Simulation summary

According to r2SCAN on r2SCAN+rVV10 geometries, a surface Ru atom (bonded to O and 9 Ru, and to C of the adsorbate; 1.0 Å below the adsorbate-free surface's top heavy atom) beside the adsorbed product of the step Ru(EtCp)2 → Ru(EtCp)* + EtCp* on Ru(0001)-(2×2) with 0.25 ML of O in hcp sites (surface coverage 0.99 nm⁻²) (remark: the product may have lower forms) has a ground-state q$_{Bader}$(Ru) of 0.27 e and a final-state Bader charge of Ru, including the core-hole charge of -0.05 e.